Simulation summary

## α-cristobalite SiO2(101) with a single-silanol density of 4.9 nm⁻², band of the C-O stretch of CO bonded to Ru (the lower in wavenumber of 2 such; one mode per cell) at the reacting site before the step O-Ru(C5H5)(CO)2* + H2O → O-Ru(OH)(CO)2* + CpH (earlier: RuCpEt(CO)2 binds at O-H and loses Et as C2H6), computational cell 1.6 nm² in area
PBEsol results
d_avg of the bonds involved in the stretching mode: 1.160 Å

## NH2/NH-terminated β-Si3N4(0001) (6.0 NH2 nm⁻², 6.0 NH nm⁻²), band of the C-C stretch of CH2 bonded to C and Si (mixed with the rock of CH3 bonded to C; the higher in wavenumber of 2 such; one mode per cell) at the reacting site after the step N-H* + Si(nPr)(OMe)3 → N-Si(nPr)(OMe)2* + MeOH, computational cell 1.5 nm² in area
rev-vdW-DF2 results
remark: the product may have lower forms
d_avg of the bonds involved in the stretching mode: 1.535 Å